Ga4Ir2ScY [Amm2] was studied in r²SCAN, where its Ir–Ga nearest-neighbor distance equals 2.55 Å, its d_NN(Ga–Ga) equals 2.57 Å, its Sc–Ir nearest-neighbor distance equals 2.83 Å and its Y–Ir nearest-neighbor distance equals 2.83 Å. Within r²SCAN+rVV10, Sr2AgAuBi2 [P-6m2] is found to have an Ag–Bi nearest-neighbor distance of 2.80 Å, an Au–Bi nearest-neighbor distance of 2.80 Å and a Sr–Bi nearest-neighbor distance of 3.53 Å. Within r²SCAN, Ca4IrBi [C2/c] is found to have a Ca–Ir nearest-neighbor distance of 2.90 Å and a Ca–Bi nearest-neighbor distance of 3.31 Å. Within r²SCAN, Nb12Li11O36 [P1] is found to have a Nb–O nearest-neighbor distance of 1.81 Å and a Li–O nearest-neighbor distance of 1.94 Å. Within r²SCAN+U, CrSnS2O8 [C2/m] is found to have a S–O nearest-neighbor distance of 1.44 Å, a Cr–O nearest-neighbor distance of 2.09 Å and a Sn–O nearest-neighbor distance of 2.56 Å. Au2PdZr [Pmmn] was studied in r²SCAN, where its d_NN(Au–Au) equals 2.83 Å and its Zr–Pd nearest-neighbor distance equals 2.85 Å. Within r²SCAN+rVV10, CuAgCl6 [P-1] is found to have a d_NN(Cl–Cl) of 2.00 Å, a Cu–Cl nearest-neighbor distance of 2.26 Å and an Ag–Cl nearest-neighbor distance of 2.43 Å. Within r²SCAN, Sr3Ag2Al7 [R-3m] is found to have an Ag–Al nearest-neighbor distance of 2.71 Å, a d_NN(Al–Al) of 2.84 Å, a Sr–Ag nearest-neighbor distance of 3.33 Å and a Sr–Al nearest-neighbor distance of 3.36 Å. Co3Ni12Cu [P4/mmm] was studied in r²SCAN, where its Co–Ni nearest-neighbor distance equals 2.43 Å, its Ni–Cu nearest-neighbor distance equals 2.46 Å and its d_NN(Ni–Ni) equals 2.46 Å. Pd4Mg8Ca [I4/mmm] was studied in r²SCAN, where its Mg–Pd nearest-neighbor distance equals 2.75 Å and its Ca–Mg nearest-neighbor distance equals 3.14 Å. Pb2Cs2Te2Se [C2/m] was studied in r²SCAN+rVV10, where its Pb–Se nearest-neighbor distance equals 2.78 Å, its Pb–Te nearest-neighbor distance equals 3.06 Å and its Cs–Se nearest-neighbor distance equals 3.63 Å. Within r²SCAN+rVV10, C10H9NO2Se [P-1] is found to have a C–H nearest-neighbor distance of 1.08 Å, a C–O nearest-neighbor distance of 1.22 Å, a d_NN(C–C) of 1.38 Å, a C–N nearest-neighbor distance of 1.39 Å and a N–Se nearest-neighbor distance of 1.88 Å. Within r²SCAN+U, T′-praseodymium cuprate [I4/mmm] is found to have a Cu–O nearest-neighbor distance of 1.99 Å and a Pr–O nearest-neighbor distance of 2.36 Å. SrMg2Au4Zn [R-3m] was studied in r²SCAN, where its Au–Zn nearest-neighbor distance equals 2.65 Å, its Mg–Au nearest-neighbor distance equals 2.73 Å and its Sr–Au nearest-neighbor distance equals 3.28 Å. SnInF3 [Cmcm] was studied in r²SCAN+rVV10, where its Sn–F nearest-neighbor distance equals 2.07 Å and its In–F nearest-neighbor distance equals 2.49 Å. Within r²SCAN+U, La3Ni2O7 (La327) [I4/mmm] is found to have a Ni–O nearest-neighbor distance of 1.93 Å and a La–O nearest-neighbor distance of 2.37 Å. MgMnO5P [Cc] was studied in r²SCAN+U, where its P–O nearest-neighbor distance equals 1.53 Å, its Mn–O nearest-neighbor distance equals 1.85 Å and its Mg–O nearest-neighbor distance equals 1.96 Å. MgFeRhIr [F-43m] was studied in r²SCAN, where its Fe–Ir nearest-neighbor distance equals 2.62 Å, its Fe–Rh nearest-neighbor distance equals 2.62 Å and its Mg–Rh nearest-neighbor distance equals 2.62 Å. Bi3Y2La [P-3m1] was studied in r²SCAN+rVV10, where its Y–Bi nearest-neighbor distance equals 3.17 Å and its La–Bi nearest-neighbor distance equals 3.28 Å. Pd2Y2Ca [P4/mbm] was studied in r²SCAN, where its d_NN(Pd–Pd) equals 2.95 Å, its Y–Pd nearest-neighbor distance equals 3.02 Å and its Ca–Pd nearest-neighbor distance equals 3.09 Å. MnSrF5 [C2/c] was studied in r²SCAN+U, where its Mn–F nearest-neighbor distance equals 1.83 Å and its Sr–F nearest-neighbor distance equals 2.42 Å. AlFeMgO4 [Imma] was studied in r²SCAN+U, where its Fe–O nearest-neighbor distance equals 1.88 Å, its Al–O nearest-neighbor distance equals 1.90 Å and its Mg–O nearest-neighbor distance equals 2.03 Å. Within r²SCAN, Cr4BaS7 [P21/c] is found to have a Cr–S nearest-neighbor distance of 2.34 Å and a Ba–S nearest-neighbor distance of 3.12 Å. Within r²SCAN, SnFeLa4 [Immm] is found to have a d_NN(Fe–Fe) of 2.34 Å, a La–Fe nearest-neighbor distance of 2.81 Å, a d_NN(La–La) of 3.27 Å and a La–Sn nearest-neighbor distance of 3.52 Å. Within r²SCAN, Sn4Pt4Y3 [Immm] is found to have a Pt–Sn nearest-neighbor distance of 2.62 Å and an Y–Pt nearest-neighbor distance of 3.06 Å. Within r²SCAN, Ni15ZrSi4 [P4/mmm] is found to have a Ni–Si nearest-neighbor distance of 2.43 Å, a d_NN(Ni–Ni) of 2.44 Å and a Zr–Ni nearest-neighbor distance of 2.50 Å. Within r²SCAN, CuMgSi [P4/nmm] is found to have a Cu–Si nearest-neighbor distance of 2.42 Å and a Mg–Si nearest-neighbor distance of 2.71 Å. Within r²SCAN, ordered Sr0.5Ca0.5CrO4 [I-4m2] is found to have a Cr–O nearest-neighbor distance of 1.64 Å, a Ca–O nearest-neighbor distance of 2.46 Å and a Sr–O nearest-neighbor distance of 2.48 Å. CaNaF4 [C2/m] was studied in r²SCAN, where its d_NN(F–F) equals 2.04 Å, its Na–F nearest-neighbor distance equals 2.25 Å and its Ca–F nearest-neighbor distance equals 2.29 Å. Within r²SCAN, Al3VZr2 [R-3m] is found to have a d_NN(Al–Al) of 2.67 Å, a V–Al nearest-neighbor distance of 2.67 Å and a Zr–Al nearest-neighbor distance of 3.10 Å. Within r²SCAN, Tl3Mn2CrSe6 [C2/m] is found to have a Cr–Se nearest-neighbor distance of 2.58 Å, a Mn–Se nearest-neighbor distance of 2.61 Å and a Tl–Se nearest-neighbor distance of 3.20 Å. Within r²SCAN+rVV10, PdK5O2I [P4/mmm] is found to have a Pd–O nearest-neighbor distance of 2.06 Å, a K–O nearest-neighbor distance of 2.53 Å and a K–I nearest-neighbor distance of 3.72 Å.